Calculated properties

r2SCAN run on AlAs (aluminum arsenide) (F-43m), Cu_i at the Al-terminated core of the 30° Shockley partial, Burgers vector 1/6⟨112⟩, line along ⟨110⟩, glide plane (111), core structure: glide set, with its core atoms paired along the line, one defect per 16.1 Å of line finished: nearest-neighbour distance of Cu in the bulk, charge state +1 = 2.49 Å, Lowdin charge of Cu, bulk defect in charge state +1 = 0.83 e
r2SCAN run on InP (indium phosphide) (F-43m), interstitial Cu at the perfect screw dislocation, Burgers vector 1/2⟨110⟩, line along ⟨110⟩, core structure: glide set, reconstructed with a double period, one defect per 16.7 Å of line finished: nearest-neighbour distance of Cu in the bulk, charge state +1 = 2.38 Å, Lowdin charge of Cu, bulk defect in charge state +1 = 0.81 e